Simulation summary

Crystal	Space group	System	Theory	Remark	Result	measured
ordered Ga1.5Al1.5O4	Cm	-	r2SCAN	-	absolute ratio of negative- to positive-Grüneisen mode contributions to thermal expansion at 300 K, calculated with r²SCAN 12 %	-
Sn20Au3Ba4	R3m	-	r2SCAN	-	K_0 46 GPa	-
Bi2SnCs5P	Pnma	-	r2SCAN+rVV10	-	maximum directional lattice thermal conductivity at 300 K from the Boltzmann transport equation with r2SCAN 0.23 W/mK	-
ReWV2	Fm-3m	-	r2SCAN	-	volume per atom 14 Å³/atom	-
Ga5As5H5I2BrCl2	P3m1	-	HSE06+D3	-	volume per atom 22 Å³/atom	-
In2B3Se3	P-1	-	r2SCAN	-	shear modulus G 7 GPa; Young's modulus 17 GPa	-
ordered InAs0.25P0.75	Pmn21	-	r2SCAN+rVV10	-	formation enthalpy -0.3 eV/atom	-
VGaInO4	R3m	-	r2SCAN	the magnetic order is undecided	magnetic moment per atom 0.0 μB per atom	-
Ir6Zn2B	Fm-3m	(111) surface	r2SCAN	-	work function Φ 5.3 eV	-
γ-BiB3O6	-	-	r2SCAN	-	theoretical density 6.17 g/cm3; energy relative to the most stable decomposition products -14 meV atom⁻¹; atomization energy per atom 6.09 eV/atom	BiB3O6 (C2): density = 4.9 g/cm³
RuCo3B5	P-1	-	r2SCAN	the magnetic order is undecided	maximum local magnetic moment 0.66 μ_B; μ_0M_s 0.00 T; magnitude of the spin polarization at the Fermi level 22 %; energetic preference for ferromagnetism over the lowest-lying alternative ordering -16 meV per magnetic atom	-
Ag2V2Te3	P63/mmc	-	r2SCAN	-	shear modulus G 30 GPa; Young's modulus 78 GPa	-
cubic Lu2O3	-	temperature: 300	Boltzmann equation in r2SCAN	-	avg. lattice thermal conductivity (LTC) at 300 K with the r2SCAN meta-GGA 13.8 W/mK; κ_lat along the lowest-conductivity axis (T = 300 K, BTE, r²SCAN) 13.81 W/mK; κ_L anisotropy (max/min) at 300 K from the r²SCAN phonon BTE 1.00; average frequency-normalised phonon linewidth at 300 K (Boltzmann transport, r2SCAN) 1.25 %; fraction of the phonon thermal conductivity carried by interband tunneling at 300 K (r2SCAN BTE) 7.49 %	thermal conductivity = 12.5 W/(m K) (bixbyite, 298 K)
ZnNi4O5	I4/m	-	r2SCAN+U	-	shear modulus G 101 GPa; Young's modulus 260 GPa	-
Na4ReO5	P-1	-	HSE06	-	theoretical min. direct gap 1.61 eV	-
Mo2FeBi3O12	C2/c	-	r2SCAN+U	-	magnetic moment per atom 0.0 μB per atom	-
SbSiTe3	C2/m	-	HSE06+D3	-	volume per atom 30 Å³/atom	-
BiLiTe2	Fd-3m	-	r2SCAN+rVV10	-	theoretical density 6.68 g/cm3; energy relative to the most stable decomposition products 6 meV atom⁻¹; atomization energy per atom 2.90 eV/atom	-
SnCs2I6	Fm-3m	-	HSE06	-	theoretical bandgap energy 0.8 eV	-
InLi3P2	Cmce	-	HSE06	-	magnetic moment per atom 0.0 μB per atom	-
BiPbTe2I	P21/m	-	HSE06+D3	-	magnetic moment per atom 0.0 μB per atom	-
AuK4O	Cmcm	-	r2SCAN, from the optical spectrum	-	free-carrier plasma energy 1.70 eV	-
GaScO3	P63cm	-	HSE06	-	theoretical min. direct gap 5.07 eV; theoretical density 4.98 g/cm3; energy relative to the most stable decomposition products 3 meV atom⁻¹	-
CuCoO2	P63/mmc	-	r2SCAN	-	K_0 206 GPa	-